Simulation summary

Within r²SCAN+rVV10, the band of the umbrella of CH3 bonded to C (mixed with the antisymmetric deformation of CH3 bonded to C; the lower in wavenumber of 2 such; 2 modes per cell) at the reacting site after the step ZnEt2 → ZnEt* + Et* on clean Mo(110) (simulation cell of 1.1 nm²) (remark: such values missed their lab check in r2SCAN+rVV10; the product may have lower forms) is found to have a harmonic wavenumber of the band's lowest mode of 1388 cm-1 and a harmonic wavenumber of the band's highest mode of 1419 cm-1.
Within rev-vdW-DF2, solid Fe2(hmds)2(NHtBu)2 (molecular solid, space group P21/c, 2 f.u. per primitive cell, ordered approximation to the disordered crystal) (remark: the crystal's bond lengths may be wrong, to judge by measurements) is found to have a mean Fe-N bond length of 1.943 Å, a mean bridged Fe-Fe distance of 2.448 Å, a shortest intermolecular C-H contact of 2.73 Å, a shortest intermolecular H-H contact of 2.39 Å and a shortest intermolecular C-C contact of 3.62 Å.
Within HSE06 on r²SCAN geometries, an O atom (bonded to 3 In and 1 Zn at 2.04 to 2.40 Å) in amorphous In-Zn oxide (In:Zn = 1:2) (defect-free, quenched sample 4) (remark: such values missed their lab check; a learned potential made the glass) is found to have a quadrupole coupling C_Q of ¹⁷O of 4.77 MHz.
CF$_2$ on Ge(100)-(2×1) where every dimer carries one SH on one atom and one H on the other, the SH always on the same side of the row (undissociated, 0.78 molecules/nm²) was studied in ωB97M-V//r²SCAN+rVV10 (remark: not checked against measurements; at best metastable, as a reacted form is lower in r2SCAN+rVV10), where its adsorption energy (negative if bound) equals -0.12 eV.
Within LAK on r²SCAN geometries, an O atom (of a hydroxyl; neighbours In at 2.19 Å (which has 6 O), In at 2.22 Å (6 O); H at 0.974 Å; 0.97 Å from the defect) at interstitial H (charge -1; as a hydroxyl; nearest metals Zn at 2.6 Å, Zn at 2.6 Å, In at 2.7 Å, In at 2.7 Å and Zn at 3.0 Å) in amorphous oxide of In and Zn in the atomic ratio 1:1 (remark: such values missed their lab check; a learned potential made the glass; it may ionize in a larger cell; metals trap two of the electrons, and in HSE06 such forms are almost never as stable as charge +1; includes a lasting rearrangement of the glass) is found to have a quadrupole coupling C_Q of ¹⁷O of 6.68 MHz and a field-gradient asymmetry η of 0.75.
the reaction chd* → cyclo[CH2CHCHCHCHCH]* + H* on Rh(111) precovered with 7.9 CO per nm² (1.01 nm² cell, chd: 1,3-cyclohexadiene) was studied in rev-vdW-DF2 (remark: this method missed its lab check on clean surfaces' barriers; the clean surface's value is doubtful), where its energy of the transition state less that on the clean surface, both relative to the gas equals 0.58 eV.
Within HISS, a complex of substitutional C on the Al site and the O vacancy in alpha-alumina (R$\bar{3}$c, rhombohedral) (total magnetic moment 0 μB for q = +1 and 1 μB for q = 0, metastable configuration at q = 0) (remark: one charge is never the lowest (negative U); this method missed its lab check) is found to have a transition level above valence band (+1/0) of 5.42 eV and a transition level below conduction band (+1/0) of 4.02 eV.
Within transition-state theory on PBEsol with r²SCAN+rVV10's prefactor, one Sb adatom at the triangular-microfaceted B step of the Au(111) surface (remark: the same calculation in r2SCAN+rVV10 missed its lab check on barriers) is found to have a rate per path of hopping along the step's foot (25 °C) of 29000 s⁻¹, a rate per path of hopping along the step's foot (100 °C) of 1e+06 s⁻¹, a rate per path of hopping along the step's foot (250 °C) of 5.9e+07 s⁻¹ and a rate per path of hopping along the step's foot (400 °C) of 5.6e+08 s⁻¹.
Within HSE06 (relaxed in HSE06), interstitial oxygen in amorphous indium gallium oxide (In:Ga = 1:1) (site whose q = 0 relaxed structure is a peroxide, cation distances 2.00 Å (Ga) and 2.16 Å (In) for one O, 2.22, 2.34 and 2.53 Å (all In) for the other) (remark: a learned potential made the glass; not checked against measurements, and a related check on crystals missed; one site in one model; includes a lasting rearrangement of the glass) is found to have a transition level below conduction band (0/-1) of 0.66 eV, a transition level below conduction band (-1/-2) of 1.82 eV, a transition level above valence band (0/-2) of 1.59 eV and a transition level above valence band (-1/-2) of 1.01 eV.
a shorted capacitor of polar (Pca21) HfO2 (001) between N-ended HfN(111) electrodes (8 cation planes thick, rock-salt HfN strained to fit the film, abrupt single-domain model, polarization counted from cubic fluorite) was studied in r²SCAN+rVV10 (remark: this method missed its lab check; the electrode is strained by up to 5.8%; an electrode reconstructed; includes any change in the interface's bonding), where its change in the electron barrier on polarization switching (pointing away from the electrode minus toward it) equals -0.29 eV and its effective screening length equals -0.021 Å.
Within TASK on r²SCAN geometries, F-doped α-Ga$_2$O$_3$ (R-3c) with 4.17% of the O sites substituted (2.6×10²¹ cm⁻³) (periodic dopants in the neutral charge state, lattice vectors of the r2SCAN-relaxed undoped host, spin-orbit effects omitted) (remark: the same calculation in HSE06 missed its lab check) is found to have a Fermi level above the valence band edge of 6.152 eV, an optical effective mass of the electrons of 0.538 m_e and a unscreened plasma energy of 2.58 eV.
Within LC-ωPBE-D3(BJ)/SMD//B3LYP-D4, acid hydrolysis of the Si–O bond in Si(OH)$_3$-OTi(OH)$_3$ (titanium silicate cluster model) with H$_3$O⁺ in aqueous solution (plus 3 explicit H2O, etchant conc. 1 M, proceeding associatively) (remark: this method missed its lab check; the metal has fewer neighbors than in many solids, so may react far more easily than its film; the metal may hold too few waters; forms with a further bridge, which can be much lower, were left out) is found to have a Gibbs energy barrier at 25 °C (largest rise from the reactants or any minimum reached first) of 51.3 kJ/mol and a log10 of the Eyring rate per bond in s⁻¹ (25 °C, 1 mol/L of etchant) of 3.8.
Within r2SCAN meta-GGA, $\mathrm{B_{i}}$ migration in orthorhombic zirconium disilicide (ZrSi$_2$) (Cmcm, orthorhombic) (kick-out ground state B_Si, highest-energy saddle point along [001], 2 Si nearest neighbours, Si host atoms displaced from lattice positions) is found to have a shortest B-Si distance of 1.90 Å, a distance of B from the nearest ideal Si site (a vacated one) of 1.19 Å and a length of B's hop of 2.04 Å.
β-Ga$_2$O$_3$ (C2/m) containing Nb_Ga defects at 6.3×10²⁰ cm⁻³ (1.67% of all Ga sites) (r2SCAN cell dimensions of the dopant-free crystal, periodic neutral dopants on 6-coordinate sites with O ligands, local point group m, spin-orbit effects excluded) was studied in TASK on r²SCAN geometries (remark: the same calculation in HSE06 missed its lab check; the band is ill-defined, so it's taken as rigid; dopant states pin the Fermi level, so the carrier count is an estimate), where its Fermi level above the valence band edge equals 4.617 eV and its rise of the absorption edge equals 0.560 eV.
the short-circuited Mo(110)/Pca2_1-Hf$_{0.5}$Zr$_{0.5}$O$_2$(001)/Mo(110) heterostructure (film of 8 cation layers, cation-ordered alloy, lattice-matched bcc Mo, sharp interfaces and one domain, cubic fluorite as the P = 0 reference, first metal plane of the top electrode made of Ti, P up, toward the top interface) was studied in LDA on r²SCAN+rVV10 geometries (remark: not checked against measurements; a band edge is near the Fermi level in r2SCAN+rVV10, so carriers may spill into the film; electrons in the film probably pin an interface's barrier), where its shift of the top interface's electron barrier from the unmodified interface's equals -0.96 eV.
Within HSE06 hybrid DFT, interstitial H near the interface of pseudomorphic Si on Si0.75Ge0.25(001) (4.1 Å inside the Si$_{0.75}$Ge$_{0.25}$ from interface no. 1, bonded to 2 Si for the +1 charge state, to 1 Si for the -1 charge state) (remark: one site in one model; shallow levels aren't counted) is found to have a stable charge with the Fermi level at the VBM of Si0.75Ge0.25 of 1 e and a stable charge with the Fermi level at the CBM of Si0.75Ge0.25 of -1 e.
Within DD-RSH-CAM, substitutional P on the Zn site in cubic MgZn$_3$Se$_4$ (P$\bar{4}$3m, cubic) (alloy with an ordered atomic arrangement) is found to have a highest stable charge of 3 e.
one Ta adatom on the Pt(111) surface biaxially compressed by 3% was studied in transition-state theory on r²SCAN+rVV10 (remark: not checked against measurements; the program warned about an electronic state; only a scale, as the barrier is under 3 kT), where its rate per path of hopping in the easiest direction (25 °C) equals 2.6e+11 s⁻¹, its rate per path of hopping in the easiest direction (100 °C) equals 4.3e+11 s⁻¹, its rate per path of hopping in the easiest direction (250 °C) equals 7.8e+11 s⁻¹ and its rate per path of hopping in the easiest direction (400 °C) equals 1.1e+12 s⁻¹.
The reaction La-O + H2 → La-H + H-O of one molecule with one La-O bond in LaAlO$_3$ in the amorphous state (at one La–O bond of 2.4 Å, chosen for a low-energy transition state, attacked La 7-coordinate in O, leaving O bonded to 1 Al and 2 La at 102° and 125° to the bond, post-reaction structure) was studied in r²SCAN+rVV10 (remark: a learned potential made the glass; other bonds change too), where its distance from the attacked La to the leaving O equals 3.78 Å, its distance from the attacked La to the molecule's attacking H equals 2.35 Å, its distance from the molecule's attacking H to the transferred H equals 1.35 Å and its distance from the leaving O to the transferred H equals 1.02 Å.
Within PBEsol on r²SCAN geometries, W migration by the vacancy mechanism in TaN (P-62m) (on Ta's site, paired with a vacancy of Ta) (remark: the same calculation in r2SCAN missed its lab check; may not be converged with the cell's size; a lower path may be missing) is found to have an activation energy of diffusion at a fixed vacancy concentration of 4.08 eV.
A Ga atom (with a share of the trapped electrons; neighbours O at 1.84, 1.91 and 2.00 Å; nearest metal Ga at 2.52 Å; 1.21 Å from the defect) at an O vacancy (charge 0; the missing O was bonded to 2 Ga and 1 Zn; nearest metals Ga at 1.2 Å, Ga at 1.6 Å, Zn at 2.5 Å, Ga at 3.1 Å and Ga at 3.3 Å) in amorphous oxide of Ga and Zn in the atomic ratio 5:1 was studied in LAK on r²SCAN geometries (remark: such values missed their lab check; a learned potential made the glass; the sign means little, as η is near 1), where its quadrupole coupling C_Q of ⁷¹Ga equals 25.8 MHz and its field-gradient asymmetry η equals 0.94.
a shorted capacitor of polar (Pca21) Hf0.5Zr0.5O2 (001) between Si-ended CoSi2(001) electrodes (8 cation planes thick, ordered alloy, fluorite-type CoSi2 strained to fit the film, abrupt single-domain model, polarization counted from cubic fluorite, with 1 O added for each outermost cation at its top interface, polarized toward the top interface, at the interface that the polarization points away from) was studied in r²SCAN+rVV10 (remark: not checked against measurements; the electrode is strained by up to 5.1%; an electrode reconstructed), where its distance from the film's outermost cations to the electrode's first plane equals 2.84 Å, its buckling of the electrode's first plane equals 0.09 Å, its Bader charge of the nearer half of the electrode equals 4.25 e/nm², its mean Bader charge of the film's outermost O equals -1.50 e and its greatest height of the film's O beyond its outermost cations equals 1.21 Å.
An O atom (neighbours Zn at 1.98 Å (which has 4 O), In at 2.15 Å (6 O), In at 2.40 Å (6 O), In at 2.40 Å (5 O)) in a-InGaZnO$_4$ at a low density of 5.53 g/cm³ (defect-free quenched configuration #6, spectral broadening 1 eV, measured ZnO peak used as the energy calibration standard) was studied in r²SCAN with half a core hole (remark: not checked against measurements; a learned potential made the glass), where its peak cross-section of the O K-edge absorption (1st of 2 peaks) equals 1.09 Mb and its peak cross-section of the O K-edge absorption (2nd of 2 peaks) equals 1.06 Mb.
Within r2SCAN meta-GGA, Bi on Si's site in IrSi (Pnma) (rich limits set by the pure elements or spontaneous vacancies, ignoring other compounds) (remark: not checked against measurements) is found to have a solution energy (Ir-rich, Bi from bulk Bi) of 1.43 eV and a solution energy (Si-rich, Bi from bulk Bi) of 2.89 eV.